Si<sub>2</sub>H<sub>6</sub>* → SiH<sub>3</sub>SiH<sub>2</sub>* + H* on the Si-terminated tetragonal MoSi<sub>2</sub>(112) surface with 1.8 C<sub>6</sub>H<sub>6</sub>/nm² preadsorbed, 1.65 nm² cell by optB88-vdW//rev-vdW-DF2 (remark: not checked against measurements; an adsorbed state may be short-lived) → ΔE<sub>rxn</sub> (species adsorbed separately) -0.72 eV
the reaction HCOOH* → HCO* + OH* on Mo(321) precovered with 1.8 acac per nm², 1.67 nm² cell, acac: acetylacetonate by rev-vdW-DF2 (remark: not checked against measurements; the layer has a lower arrangement that the search missed) → ΔE<sub>rxn</sub> (species adsorbed separately) -1.82 eV
otherwise bare Ge(001)-(2×1), reaction CH3* + H* → CH4(g) (recombinative desorption) at facing atoms of two dimer rows (Ge-CH3 and Sn-H), 2.56 nm² cell by RPBE//r2SCAN+rVV10 (remark: not checked against measurements) → E<sub>rxn</sub> to fully separated products -0.46 eV, energy change of reaction up to the adsorbed products -0.30 eV, desorption energy of the gaseous product -0.17 eV
CH<sub>3</sub>CH* → CH<sub>3</sub>C* + H* on the Ni/Si-terminated NiSi(010) surface (lattice parameters b < a < c) by rev-vdW-DF2 (remark: not checked against measurements) → ΔE<sub>rxn</sub> (species adsorbed separately) 0.23 eV
the reaction CFO* → CO* + F* on Pt(111) by rev-vdW-DF2 (remark: not checked against measurements) → ΔE<sub>rxn</sub> (species adsorbed separately) -0.18 eV
the reaction NH* → H* + N* on Si/Ti-terminated Ti5Si3(0001) by rev-vdW-DF2 (remark: not checked against measurements; the program warned about an electronic state; an adsorbed atom has sunk below the surface) → ΔE<sub>rxn</sub> (species adsorbed separately) -2.80 eV
vitreous GeS<sub>2</sub>, reaction Ge-S + HBr → Ge-Br + H-S of one molecule with one Ge-S bond, mean over 3 typical bonds by r2SCAN on r2SCAN+rVV10 geometries (remark: the same calculation in r2SCAN+rVV10 missed its lab check on reaction energies; a learned potential made the glass) → ΔE<sub>rxn</sub> (vs. free molecule + empty glass, negative = favourable) 0.26 eV
the reaction HfH(NH2)CpCl2* → Hf(NH2)CpCl2* + H* on Hf/N-terminated HfN(100) by r2SCAN+rVV10//rev-vdW-DF2 (remark: this method puts whole depositions too far uphill) → ΔE<sub>rxn</sub> (species adsorbed separately) 0.20 eV
the reaction SiH3Cl* → SiH3* + Cl* on Si-terminated Mo3Si(110) precovered with 3.0 CO per nm², 1.35 nm² cell by rev-vdW-DF2 (remark: not checked against measurements) → ΔE<sub>rxn</sub> (species adsorbed separately) 0.01 eV
vitreous In<sub>2</sub>O<sub>3</sub>, reaction In-O + HBr → In-Br + H-O of one molecule with one In-O bond, at one 2.24 Å bond picked as typical, with the attacked In bonded to 6 O, and the leaving O to 4 In at angles of 90°, 110° and 167° to the bond by rev-vdW-DF2 on r2SCAN+rVV10 geometries (remark: the same calculation in r2SCAN+rVV10 missed its lab check on reaction energies; a learned potential made the glass; other bonds change too; the search is unsure in glasses with a metal; the molecule falls apart with no barrier; the energy may include a settling of the glass) → ΔE<sub>rxn</sub> (vs. free molecule + empty glass, negative = favourable) 2.34 eV
reaction Zr(N(CH3)2)2(Cp)* → Zr(N(CH3)2)(Cp)* + N(CH3)2* on Al-terminated D023-ZrAl3(110) by r2SCAN+rVV10//rev-vdW-DF2 (remark: this method puts whole depositions too far uphill) → ΔE<sub>rxn</sub> (species adsorbed separately) -0.81 eV
a-Si<sub>3</sub>N<sub>4</sub> slab carrying 4.3 F and 4.3 NH per nm² of surface, etch step (*N)2SiF2 + ClF3(g) → (*N)SiF3 + *N(ClF2) (ClF3 breaking the Si-N back bond; once the site has reacted with 1 HF), at the Si that starts bonded to F at 1.58, F at 1.58, N at 1.72 and N at 1.74 Å, whose 1.72 Å bond breaks, 1.16 nm² cell by HSE06-D3(BJ)//r2SCAN+rVV10 (remark: not checked against measurements; its edge-sharing tetrahedra may be unusually reactive; one patch of a glass that a learned potential made; one site of one small amorphous model; the surface is metastable, as it has a lower form) → product energy minus the sum of the isolated reactant energies -2.02 eV
bare θ-TaN(0001), ending in Ta, etch step O3(g) → O (on 3 Ta) + O2 (near the surface, with no covalent bond to it) (O3 breaking its O-O bond), 0.89 nm² cell by RPBE//r2SCAN+rVV10 (remark: not checked against measurements; its electronic state is in doubt; the surface is metastable, as it has a lower form) → reaction energy with the separated reactants as the zero of energy -6.38 eV
MgF<sub>2</sub> (110), ligand transfer F* + BCl3 → Cl* + BFCl2, which hands Cl to a top Mg atom (originally bonded to 5 F; already with 1 Cl in place of as many F), 1.58 nm² cell by HSE06-D3(BJ)//r2SCAN+rVV10 (remark: not checked against measurements; the product has a lower form) → overall reaction energy, separated reactants to separated products 0.37 eV, product desorption energy 0.74 eV
amorphous TeO2, reaction Te-O + H2O → Te-OH + H-O of one molecule with one Te-O bond, at one 2.13 Å bond picked for a low transition state, with the attacked Te bonded to 4 O, and the leaving O to 2 Te at an angle of 112° to the bond by r2SCAN+rVV10 (remark: this method missed its lab check on reaction energies; a learned potential made the glass) → ΔE<sub>rxn</sub> (vs. free molecule + empty glass, negative = favourable) -0.56 eV
BHF<sub>2</sub>* → BF<sub>2</sub>* + H* on Rh(100) by optB88-vdW//rev-vdW-DF2 (remark: not checked against measurements) → ΔE<sub>rxn</sub> (species adsorbed separately) -1.05 eV
(101) face of α-cristobalite (SiO<sub>2</sub>) bearing 4.9 single silanols (≡Si–OH) per square nanometre, reaction O-GaMe2* + AcOH → O-GaMe(OAc)* + CH4 (co-reactant's ligand exchange; following O-H* + GaMe3 → O-GaMe2* + CH4; the grafted Ga is bonded to one O and one OH of the surface), 1.63 nm² cell by rev-vdW-DF2//r2SCAN+rVV10 (remark: not checked against measurements) → overall reaction energy ΔE (isolated reactants → isolated products) -1.25 eV, E(separated products) − E(separated reactants) at the best site found -1.49 eV, relative energy of the adsorbed product state before desorption (separated reactants = 0) -1.06 eV
*IrF<sub>6</sub> + *H → *IrF<sub>5</sub> + *HF on Ir(100) by rev-vdW-DF2 (remark: this method puts whole depositions too far uphill) → ΔE<sub>rxn</sub> (species adsorbed separately) -0.97 eV
surface decomposition of PH<sub>2</sub>* to PH* + H* on the Si termination of Mo<sub>5</sub>Si<sub>3</sub>(110) by r2SCAN+rVV10//rev-vdW-DF2 (remark: not checked against measurements) → ΔE<sub>rxn</sub> (species adsorbed separately) 0.04 eV
surface decomposition of CH<sub>3</sub>F* to CH<sub>3</sub>* + F* on the Al termination of Ni<sub>2</sub>Al<sub>3</sub>(10-11) by optB88-vdW//rev-vdW-DF2 (remark: not checked against measurements) → ΔE<sub>rxn</sub> (species adsorbed separately) -3.12 eV
the reaction Al(CH3)* → Al* + CH3* on Al/Cu-terminated η2-CuAl(001) (axes b < c < a) by optB88-vdW//rev-vdW-DF2 (remark: this method puts whole depositions too far uphill) → ΔE<sub>rxn</sub> (species adsorbed separately) -0.17 eV
the reaction iPr-dad* → 2 CH3CH(CH3)NCH* on Al-terminated NiAl(100), iPr-dad: 1,4-diisopropyl-1,4-diazabutadiene by r2SCAN+rVV10//rev-vdW-DF2 (remark: not checked against measurements) → ΔE<sub>rxn</sub> (species adsorbed separately) -0.91 eV
Ge(110), with one F on each top Ge atom, etch step (*Ge)GeF3 + *Ge-F → *Ge + *Ge + GeF4(g) (GeF4 leaving, with a neighbour's F; once the site has reacted with 2 F2), 1.36 nm² cell by HSE06-D3(BJ)//r2SCAN+rVV10 with a ωB97M-V cluster correction (remark: r2SCAN+rVV10 missed its lab check on desorption; may include the relief of strain in an etched pit; other bonds change too) → energy change on reaction to the separated products 0.68 eV
otherwise H-terminated Si(110), reaction Ga(CH3)2* + H* → GaCH3* + CH4(g) (elimination from an adsorbed fragment; the group's CH3 leaves with the other site's H, and its Ga atom bonds to that site) at two bonded surface atoms (Si-Ga(CH3)2 and Si-H), 1.25 nm² cell by r2SCAN+rVV10 (remark: not checked against measurements) → energy of the separated products relative to the initial state 0.97 eV, E<sub>adsorbed</sub> products − E<sub>reactants</sub>, before desorption 0.81 eV, desorption energy of the gas-phase product 0.16 eV
vitreous WO<sub>3</sub>, reaction W-O + HBr → W-Br + H-O of one molecule with one W-O bond, at one 2.02 Å bond picked for a low transition state, with the attacked W bonded to 5 O, and the leaving O to 2 W at an angle of 145° to the bond by rev-vdW-DF2 on r2SCAN+rVV10 geometries (remark: the same calculation in r2SCAN+rVV10 missed its lab check on reaction energies; a learned potential made the glass; other bonds change too; its cells are open ones, with large voids; the search is unsure in glasses with a metal; the molecule splits at another bond first; the attacked bond doesn't fully break) → ΔE<sub>rxn</sub> (vs. free molecule + empty glass, negative = favourable) -0.74 eV
amorphous ZrO2, reaction Zr-O + CH3OH → Zr-OCH3 + H-O of one molecule with one Zr-O bond, at one 2.18 Å bond picked for a low product, with the attacked Zr bonded to 6 O, and the leaving O to 4 Zr at angles of 100°, 103° and 106° to the bond by rev-vdW-DF2 on r2SCAN+rVV10 geometries (remark: the same calculation in r2SCAN+rVV10 missed its lab check on reaction energies; a learned potential made the glass; other bonds change too; the search is unsure in glasses with a metal; the attacked bond doesn't fully break) → ΔE<sub>rxn</sub> (vs. free molecule + empty glass, negative = favourable) -0.15 eV
vitreous InGaZnO<sub>4</sub>, reaction In-O + H2 → In-H + H-O of one molecule with one In-O bond, at one 2.18 Å bond picked as typical, with the attacked In bonded to 5 O, and the leaving O to 1 Ga, 1 Zn and 1 In at angles of 114° and 126° to the bond by r2SCAN+rVV10 (remark: this method missed its lab check on reaction energies; a learned potential made the glass; other bonds change too; the search is unsure in glasses with a metal; reducing the cations instead may be far more favourable) → ΔE<sub>rxn</sub> (vs. free molecule + empty glass, negative = favourable) 1.12 eV
reaction AlH(Cp)* → Al(Cp)* + H* on Al/Cu-terminated θ-CuAl2(101) by optB88-vdW//rev-vdW-DF2 (remark: this method puts whole depositions too far uphill) → ΔE<sub>rxn</sub> (species adsorbed separately) -0.12 eV
reaction Cu(CF3C(O)CC(CF3)O)(cod)* → Cu(cod)* + CF3C(O)CC(CF3)O* on Cu(111), cod: 1,5-cyclooctadiene by rev-vdW-DF2 (remark: this method puts whole depositions too far uphill) → ΔE<sub>rxn</sub> (species adsorbed separately) -0.05 eV
α-AlF<sub>3</sub>(01-12) decorated with a single added AlF<sub>3</sub> unit, ligand transfer F* + TiCl4 → Cl* + TiFCl3, which hands Cl to the added Al atom (originally bonded to 5 F; already with 2 Cl in place of as many F), 1.92 nm² cell by r2SCAN+rVV10 (remark: not checked against measurements; a state may be metastable) → reaction energy with the surface in its lowest-energy configuration found, separated reactants to separated products 0.23 eV
bare AlN(10-10), etch step *NH2 + *NH → *N + NH3(g) (NH3 forming from NH2 and a neighbouring NH; once the site has reacted with 3 HBr), 0.93 nm² cell by RPBE//r2SCAN+rVV10 (remark: not checked against measurements; the initial surface may have a lower form) → energy change on reaction to the separated products 3.28 eV, reaction energy, products adsorbed (before desorption) 2.61 eV
vitreous Zr<sub>2</sub>Al<sub>2</sub>O<sub>7</sub>, reaction Al-O + HCl → Al-Cl + H-O of one molecule with one Al-O bond, at one 1.81 Å bond picked as typical, with the attacked Al bonded to 5 O, and the leaving O to 1 Al and 2 Zr at angles of 101° and 125° to the bond by r2SCAN+rVV10 (remark: this method missed its lab check on reaction energies; a learned potential made the glass; other bonds change too; the search is unsure in glasses with a metal; the molecule falls apart with no barrier; the attacked bond doesn't fully break) → ΔE<sub>rxn</sub> (vs. free molecule + empty glass, negative = favourable) 1.60 eV